{"compound": "the reaction CH3NHC* → CH3NC* + H* on Mo(110)", "method": "optB88-vdW//rev-vdW-DF2", "remark": "the same calculation in rev-vdW-DF2 missed its lab check", "forward activation barrier from the adsorbed reactant [eV]": 1.07}